First-principles data

[DFT-r2SCAN] C (space group Fd-3m), interstitial C next to interstitial C, in its lowest form at each charge (remark: one charge would lose its carrier to a band): transition level above valence band (+1/0) = -0.25 eV, pressure coefficient of the transition level's height above the valence band (+1/0) = 2 meV/GPa, pressure coefficient of the transition level's depth below the conduction band (+1/0) = 3 meV/GPa
[r²SCAN+rVV10] Zr_Se in free-standing monolayer 1T-ZrSe2 (remark: depends on the cell's size; the carrier is lower when delocalised; the same atoms are lower as another defect; such values missed their lab check): transition level above valence band (0/-1) = 1.09 eV, transition level below conduction band (0/-1) = -0.25 eV, transition level relative to the vacuum level (0/-1) = -4.90 eV
[G₀W₀@r²SCAN + r²SCAN relaxation energies] HfO2 (space group Pca21), Ta on Hf's site (remark: spin-orbit coupling matters here, and is left out; less sure for a partly filled d or f shell; the host's gap may be too narrow; not converged with the cell's size; not checked against measurements): transition level above valence band (+1/0) = 4.77 eV
[PBEsol on r²SCAN geometries] added Cu atom in a-La2O3, averaged over the lowest-energy site in each cell (remark: not checked against measurements; a learned potential made the glass; a charge between them is left out, as it didn't stay on the guest): transition level above valence band (+1/-1) = 2.57 eV
[r²SCAN+rVV10 with HSE06 band edges] h-boron nitride (space group P63/mmc), nickel substituting for boron (remark: less sure for a partly filled d or f shell; a charge may not be stable; the host's gap may be too narrow; this method missed its lab check): transition level above valence band (-1/-2) = 5.26 eV, transition level below conduction band (-1/-2) = 0.25 eV
[DFT-r2SCAN] α-quartz SiO2 (space group P3221), Pb on Si's site, net spin 1 μB at charge -1 and 0 μB at charge -2 (remark: this method missed its lab check): transition level above valence band (-1/-2) = 4.16 eV, transition level below conduction band (-1/-2) = 2.45 eV
[DFT-r2SCAN] diamond-cubic germanium, substitutional cobalt dopant, total magnetic moment 0 μB for q = +1 and 1 μB for q = 0 (remark: may be a broken-symmetry spin state; one charge would lose its carrier to a band; this level is far from its measurements; this method missed its lab check): transition level above valence band (+1/0) = -0.27 eV, transition level below conduction band (+1/0) = 0.71 eV; vs measured: Ge (Fd-3m): defect level above the valence band = 0.09 eV (for Co, donor), defect level below the conduction band = 0.58 eV (for Co, 300 K, donor)
[DD-r²SCAN] bixbyite indium oxide, cadmium substituting for indium, lowest-energy structure taken separately for each charge (remark: not checked against measurements): transition level above valence band (0/-1) = 1.29 eV, pressure coefficient of the transition level's height above the valence band (0/-1) = 10 meV/GPa, pressure coefficient of the transition level's depth below the conduction band (0/-1) = 26 meV/GPa
[r²SCAN with HSE06 band edges] wurtzite AlN (space group P63mc), interstitial H (remark: the host's gap may be too narrow): transition level above valence band (+1/-1) = 3.25 eV, transition level below conduction band (+1/-1) = 2.35 eV
[dielectric-dependent range-separated hybrid r²SCAN] B on Sn's site in free-standing monolayer 1T-SnS2 (remark: the same atoms are lower as another defect; such values missed their lab check): transition level above valence band (+2/+1) = 0.73 eV, transition level below conduction band (+2/+1) = 2.86 eV, transition level relative to the vacuum level (+2/+1) = -7.30 eV
[DFT-HSE06] 4H-silicon carbide, calcium substituting for silicon, lowest-energy structure taken separately for each charge (remark: the spin is unsure; not checked against measurements): transition level above valence band (0/-1) = 1.11 eV, pressure coefficient of the transition level's height above the valence band (0/-1) = 4 meV/GPa, pressure coefficient of the transition level's depth below the conduction band (0/-1) = -1 meV/GPa
[DD-r²SCAN] wurtzite GaN (space group P63mc), Li on Ga's site, net spin 1 μB at charge -1 and 0 μB at charge -2: transition level above valence band (-1/-2) = 1.45 eV, transition level below conduction band (-1/-2) = 2.24 eV
[rev-vdW-DF2] CO on S's site in free-standing monolayer 2H-MoS2 (remark: such values missed their lab check): transition level above valence band (-1/-2) = 2.28 eV, transition level below conduction band (-1/-2) = -0.55 eV, transition level relative to the vacuum level (-1/-2) = -3.88 eV
[HISS] zinc-blende SiGe, manganese substituting for silicon, chemically ordered alloy, total spin moment of 4 μ_B in the -1 charge state and 5 μ_B in the -2 charge state (remark: this method missed its lab check): transition level above valence band (-1/-2) = 0.80 eV, transition level below conduction band (-1/-2) = 0.55 eV
[HISS] alpha-alumina, palladium substituting for aluminum, total magnetic moment 1 μB for q = -2 and 0 μB for q = -3 (remark: this method missed its lab check): transition level above valence band (-2/-3) = 7.57 eV, transition level below conduction band (-2/-3) = 1.88 eV
[DD-RSH-CAM] beta-silicon nitride, titanium substituting for silicon (remark: less sure for a partly filled d or f shell; this method missed its lab check): transition level above valence band (0/-1) = 3.99 eV, transition level below conduction band (0/-1) = 2.89 eV
[G₀W₀@r²SCAN + r²SCAN relaxation energies] zircon-type hafnium silicate, hydrogen substituting for oxygen (remark: the carriers may be the host's own; the host's gap may be too narrow; the carriers probably lie mostly on the host's atoms; not converged with the cell's size; not checked against measurements): transition level above valence band (+1/-1) = 6.09 eV
[r²SCAN+rVV10 with HSE06 band edges] 2H-tungsten disulfide, lead substituting for tungsten (remark: spin-orbit coupling matters here, and is left out): transition level above valence band (-1/-2) = 1.04 eV, transition level below conduction band (-1/-2) = 0.54 eV
[G₀W₀@r²SCAN + r²SCAN relaxation energies] alpha-beryllium oxide, chlorine substituting for oxygen (remark: a charge may not be stable; the host's gap may be too narrow; the carriers probably lie mostly on the host's atoms; not converged with the cell's size; not checked against measurements): transition level above valence band (0/-1) = 9.23 eV
[r²SCAN with HSE06 band edges] fluorite calcium fluoride, nitrogen interstitial defect (remark: a lower state may be missing; the guest may have taken a host atom's site; an unsure finite-size correction; the host's gap may be too narrow): transition level above valence band (-2/-3) = 8.20 eV, transition level below conduction band (-2/-3) = 1.24 eV
[DFT-HSE06] Hf_Se in free-standing monolayer 1T-HfSe2 (remark: the same atoms are lower as another defect; such values missed their lab check): transition level above valence band (+1/0) = 1.03 eV, transition level below conduction band (+1/0) = 0.33 eV, transition level relative to the vacuum level (+1/0) = -5.10 eV, transition level above valence band (0/-1) = 1.38 eV, transition level below conduction band (0/-1) = -0.02 eV, transition level relative to the vacuum level (0/-1) = -4.76 eV
[DFT-HSE06] As_S defect in a free-standing GaS monolayer (remark: a charge is only barely stable; such values missed their lab check): transition level above valence band (+1/0) = 0.09 eV, transition level below conduction band (+1/0) = 3.14 eV, transition level relative to the vacuum level (+1/0) = -6.68 eV
[rev-vdW-DF2] an adatom of H on free-standing monolayer 2H-MoSe2 (remark: the same atoms are lower as another defect; such values missed their lab check): transition level above valence band (+1/0) = 0.63 eV, transition level below conduction band (+1/0) = 0.87 eV, transition level relative to the vacuum level (+1/0) = -4.91 eV, transition level above valence band (0/-1) = 1.30 eV, transition level below conduction band (0/-1) = 0.19 eV, transition level relative to the vacuum level (0/-1) = -4.23 eV
[dielectric-dependent range-separated hybrid r²SCAN] Sn on Ge's site in free-standing monolayer GeSe (puckered) (remark: the defect holds the carrier little better than the perfect sheet does; an unsure charge correction; such values missed their lab check): transition level above valence band (0/-2) = 2.62 eV, transition level below conduction band (0/-2) = 0.03 eV, transition level relative to the vacuum level (0/-2) = -2.89 eV
[HSE06 on r²SCAN geometries] interstitial Cu in PSG, P/Si = 0.125, averaged over the lowest-energy site in each cell (remark: not checked against measurements; the glass is a bond-switching model): transition level above valence band (+2/+1) = 1.19 eV, transition level above valence band (+1/-1) = 4.60 eV
[DD-r²SCAN] InGaZnO4 (space group P2/m), F on O's site next to interstitial F, with its cations ordered, in its lowest form at each charge (remark: not checked against measurements): transition level above valence band (+2/+1) = 0.71 eV, pressure coefficient of the transition level's height above the valence band (+2/+1) = -24 meV/GPa, pressure coefficient of the transition level's depth below the conduction band (+2/+1) = 47 meV/GPa
[DD-r²SCAN] m-zirconia, vacancy–aluminum defect pair (Va(O)–Al(Zr)), lowest-energy structure taken separately for each charge (remark: a doubtful electronic state; not checked against measurements): transition level above valence band (+1/0) = 4.58 eV, pressure coefficient of the transition level's height above the valence band (+1/0) = 7 meV/GPa, pressure coefficient of the transition level's depth below the conduction band (+1/0) = -5 meV/GPa
[DFT-r2SCAN] O interstitial in amorphous Ga-Zn-O (Ga:Zn = 1:2), site forming a peroxide O–O dimer in charge state 0, first O bound to Zn (1.92 Å) and Zn (2.08 Å), second to Ga (1.88 Å) and Zn (2.03 Å) (remark: a learned potential made the glass; not checked against measurements, and a related check on crystals missed; one site in one model; includes a lasting rearrangement of the glass): transition level above valence band (0/-2) = 0.17 eV
[DFT-HSE06] ScAl7N8 (space group Cm), carbon substituting for scandium, chemically ordered alloy (remark: the host's gap may be too narrow; this method missed its lab check): transition level above valence band (+1/-1) = 4.22 eV, transition level below conduction band (+1/-1) = 1.16 eV
[DD-r²SCAN] β-Ga2O3 (space group C2/m), Pt on Ga's site, in its lowest form at each charge (remark: not checked against measurements): transition level above valence band (0/-1) = 4.90 eV, pressure coefficient of the transition level's height above the valence band (0/-1) = 19 meV/GPa, pressure coefficient of the transition level's depth below the conduction band (0/-1) = 25 meV/GPa
[dielectric-dependent range-separated hybrid r²SCAN] extra Cl atom on the surface of free-standing puckered monolayer GeS (remark: one charge is never the lowest in HSE06 (negative U); such values missed their lab check): transition level above valence band (+1/0) = 1.57 eV, transition level below conduction band (+1/0) = 1.89 eV, transition level relative to the vacuum level (+1/0) = -4.57 eV, transition level above valence band (0/-1) = 1.54 eV, transition level below conduction band (0/-1) = 1.93 eV, transition level relative to the vacuum level (0/-1) = -4.61 eV
[DFT-r2SCAN] diamond cubic silicon (space group Fd-3m), substitutional palladium dopant, total magnetic moment 0 μB for q = +2 and 1 μB for q = +1 (remark: one charge would lose its carrier to a band; this method missed its lab check): transition level above valence band (+2/+1) = -0.07 eV, transition level below conduction band (+2/+1) = 0.84 eV; vs measured: Si (Fd-3m): defect level above the valence band = 0.08 eV (for Pd, double donor, substitutional), defect level above the valence band = 0.14 eV (single crystal, for Pd, double donor, substitutional)